Computed values

At the r2SCAN+rVV10 level, monoclinic Nd(OH)3·H2O (space group P21/m, no. 11) (remark: 4f moments left out) shows a net spin moment of 0.00 μB/atom. According to r²SCAN, monoclinic WHgPb2O6 (space group C2, no. 5) has a net spin moment of 0.00 μB/atom. According to r²SCAN, rhombohedral AgAsF6 (silver hexafluoroarsenate(V)) (space group R-3m, no. 166) has a net spin moment of 0.00 μB/atom. At the r²SCAN level, rhombohedral GaNi4Mn2Ge (space group R-3m, no. 166) shows a net spin moment of 1.12 μB/atom. At the GGA-PBE level, CoB (space group Pnma) shows a net spin moment of 0.00 μB/atom. According to r²SCAN, trigonal Cu2ScLiSb2 (space group P-3m1, no. 164) has a net spin moment of 0.00 μB/atom. According to r²SCAN, tetragonal AgLiO2 (space group I4122, no. 98) has a net spin moment of 0.00 μB/atom. According to r2SCAN+rVV10, tetragonal RbClO4 (rubidium perchlorate) (space group I-4, no. 82) has a net spin moment of 0.00 μB/atom.